DFT results

* YPS in Pnma: r²SCAN electrons per atom (filled shells, Y 4d) 1.9, electrons per atom (filled shells, P 3p) 3.5, electrons per atom (filled shells, S 3p) 4.7, band centre from the valence band top (filled shells, S 3p) -2.86 eV
* orthorhombic VNi in Pmma: r²SCAN states at the Fermi level 0.58 per eV per atom
* Mg3Ag6Zn in P21/m: r²SCAN resistivity times mean free path along worst axis 13.6 ×10⁻¹⁶ Ω m²
* tetragonal YNiAl6 in P4/mmm: r²SCAN shear modulus 62.8 GPa, Young's modulus 154 GPa, Poisson ratio 0.23, density 3.61 g/cm³, hydrostatic bulk modulus 95.3 GPa, universal anisotropy index 0.14